Calculated properties

We ran PBE+D3(BJ) on a neutral Ge vacancy (next to 3 Ge and 1 Zn) in ZnGe2SiTe2 (R3m) (24-atom cell, from the pure elements) and found that its formation energy is 1.36 eV.
We ran DFT-PBE on neutral Cu at an interstitial site in cubic gallium monoarsenide (32-atom cell, Ga-rich) (remark: doubtful) and found that its formation energy is 1.80 eV.